La2Ru3CoGa4 [P-4m2] was studied in HSE06, where its electronic density of states near the Fermi level (within about 0.2 eV) equals 0.369 states/eV per atom.

Within PBEsol, AuFe [R-3m, No. 166] (ferromagnetic (11-20) planes stacked antiferromagnetically) is found to have a mean atomic volume of 14.6 Å³/atom.

NiAs-type BaO (biaxially strained by -2% in the (10-10) plane) was studied in HSE06 (remark: doubtful), where its m_e* equals 0.56 m_0. Measurements on unstrained BaO (phase not stated) find an electron mass of 0.59 m_e (600 K, Hall mobility).

GaInO6Sc2 [R3, No. 146] was studied in MACE-MPA-0 (machine-learned potential), where its c44 equals 70.77 GPa, its VRH Poisson's ratio equals 0.309, its polycrystalline longitudinal sound velocity equals 7.109 km/s, its transverse wave speed c_T in a polycrystalline solid equals 3.734 km/s and its elastic Debye temperature θ_D equals 545.9 K.

Within r²SCAN, Sr4CrFeO6 [C2/m] is found to have an enthalpy of formation of -2.61 eV per atom.

Within PET-OMAD-S (machine-learned potential), Si6VW2 [Immm, No. 71] (at 12 GPa) is found to have a mean atomic volume of 12.4 Å³/atom.

Within PBEsol, In6S7 [P21/m, No. 11] (uniaxially strained by +1.6% along [010]) is found to have a strain-induced change in total energy of 1.239 meV/atom and a uniaxial tensile stress (negative in compression) of 1.112 GPa.

CuRuSr2Zn6 [C2/m, No. 12] (biaxially strained by +3% in the (001) plane) was studied in r²SCAN, where its unit-cell parameter a equals 11.46 Å, its lattice parameter b equals 6.636 Å, its c equals 6.710 Å, its density ρ equals 5.789 g/cc, its mean nearest-neighbour (NN) spacing equals 2.566 Å and its shortest Sr nearest-neighbour distance equals 3.325 Å.

C6H16O14 [P-1, No. 2] (at 1 GPa) was studied in rVV10, where its m_e* equals 0.67 m_0.

Within r²SCAN, Li4N2Ni [Immm, No. 71] (remark: not the ground state) is found to have an enthalpy of formation of -0.41 eV per atom.

Cd3Cl3Sb [Pm, No. 6] was studied in vdW-DF3-opt2, where its mean atomic volume equals 32.3 Å³/atom.

Within HSE06, MoGeO4 [P-421m] is found to have a maximum atom-resolved spin moment of 1.762 μB.

C2H12Ga2N2 [P21/c, No. 14] (at 8 GPa) was studied in rVV10, where its mean atomic volume equals 7.2 Å³/atom.

Within HSE06@PBE, an isolated sheet of Br2Zn is found to have an IP of 7.77 eV.

Within MS-B86bl, Pt4Sc5Si [P4/mmm, No. 123] is found to have a calculated band-gap energy of 0.00 eV.

Within PBEsol, Hf3Sb2Sc [P-4m2, No. 115] is found to have a mean atomic volume of 21.3 Å³/atom.

Within r2SCAN+rVV10, O9Pb3RuTiZr [Amm2, No. 38] (biaxially strained by +2.4% in the (100) plane) is found to have an electronic density of states near the Fermi level (within about 0.4 eV) of 0.124 states/eV per atom, a spin polarisation near the Fermi level of -88.51 %, a maximum atom-resolved spin moment of 1.217 μB, a strain-induced change in total energy of 10.88 meV/atom and a mean biaxial stress (tension positive) of 5.108 GPa.

Within r²SCAN, AuCl6CuK2 [I4/mmm, No. 139] is found to have a mean atomic volume of 25.7 Å³/atom.

CHfSiTi [Pm, No. 6] was studied in PBEsol, where its electronic density of states near the Fermi level (within about 0.2 eV) equals 0.402 states/eV per atom.

Co4Ge3Hf [I4/mmm, No. 139] was studied in PBEsol, where its enthalpy of formation equals -0.31 eV per atom.

Al4InP2Sb3 [Imm2, No. 44] (uniaxially strained by +0.75% along [001]) was studied in r²SCAN, where its m_e* equals 0.40 m_0.

Within r²SCAN, Ag2Se2SnTe [Cmc21, No. 36] (remark: doubtful: the gap is so narrow that the bands may be inverted) is found to have a hole effective mass m_h* harmonically averaged over directions of 0.358 m_0.

CoSi2TaV [I-4m2, No. 119] (cell parameters taken from ZrTaCoSi2) was studied in PBEsol, where its calculated band-gap energy equals 0.00 eV.

Within r²SCAN, Ag6CdGa [P4/mmm, No. 123] is found to have a mean atomic volume of 17.4 Å³/atom.